{"formula": "Mn3PtAs", "sg": "P-4m2", "xc": "PBEsol", "formation enthalpy [eV/atom]": 0.31}
{"formula": "NbPtAl2", "sg": "P4/mmm", "xc": "PET-OMAD-S (machine-learned potential)", "single-crystal elastic constant C44 [GPa]": 98.60, "Poisson's ratio (Voigt–Reuss–Hill average)": 0.357, "polycrystalline longitudinal elastic wave velocity vl [km/s]": 4.963, "vt (polycrystal) [km/s]": 2.342, "θD from elastic constants [K]": 316.1}
{"formula": "Zr3InN", "sg": "Pm-3m", "xc": "PET-OMat-S (machine-learned potential)", "isotropic shear modulus μ (Hill approximation) [GPa]": 31.34, "Hill-averaged Young's modulus [GPa]": 87.28, "single-crystal elastic constant C11 [GPa]": 170.4, "single-crystal elastic constant C12 [GPa]": 117.6, "single-crystal elastic constant C44 [GPa]": 35.13, "Poisson's ratio (Voigt–Reuss–Hill average)": 0.392}
{"formula": "Hf2Ti2CN3", "sg": "P4mm", "xc": "optB88-vdW", "average DOS within approximately ±0.2 eV of the Fermi level [states/eV per atom]": 0.328}
{"formula": "TaV2MoO6", "sg": "R3", "case": "under an applied pressure of 5 GPa", "xc": "PBEsol+SOC", "remark": "doubtful", "net spin moment [μ_B/atom]": 0.30}
{"formula": "FrRb2TaO4", "sg": "I-42m", "xc": "r²SCAN", "cell length a [Å]": 6.828, "length of lattice vector c [Å]": 8.202, "density [g cm⁻³]": 5.549, "nearest-neighbor distance averaged over all atoms [Å]": 2.277, "minimum first-shell distance around Rb [Å]": 2.757, "longest center-to-vertex distance in the Rb coordination polyhedron [Å]": 2.757}
{"formula": "B5N3PAs", "sg": "Imm2", "xc": "r²SCAN", "formation enthalpy [eV/atom]": -0.37}
{"formula": "Mg3ZnSe4", "sg": "I-42m", "xc": "WC", "direction-averaged hole mass mh (harmonic mean) [m_e]": 0.418}
{"formula": "BaAgBiSeS2", "sg": "Pm", "xc": "PBEsol", "bulk elastic modulus [GPa]": 44}
{"formula": "Au2Cu2SnSb", "sg": "I4mm", "xc": "MACE-MPA-0 (machine-learned potential)", "lowest zone-center optical phonon frequency (negative if imaginary) [cm-1]": 28.42}
{"formula": "SnCSi", "sg": "P3m1", "xc": "HSE06", "lowest zone-center optical phonon frequency (negative if imaginary) [cm-1]": 55.75}
{"formula": "LaLiOSe", "sg": "P4/nmm", "xc": "SevenNet-l3i5 (machine-learned potential)", "single-crystal elastic constant C44 [GPa]": 25.19, "Poisson's ratio (Voigt–Reuss–Hill average)": 0.275, "polycrystalline longitudinal elastic wave velocity vl [km/s]": 4.280, "vt (polycrystal) [km/s]": 2.385, "θD from elastic constants [K]": 295.1}